Calculated properties

Task: estimate the r2SCAN with semicore states result for a Ga atom (bonded to 4 O at 1.84 to 1.88 Å) in InGaZnO$_{4}$ (amorphous, quench rate = 270 K/ps) (quenched sample no. 4, free of defects) (remark: such values missed their lab check; a learned potential made the glass; the sign means little, as η is near 1).
Answer: quadrupole coupling C_Q of ⁷¹Ga -8.6 MHz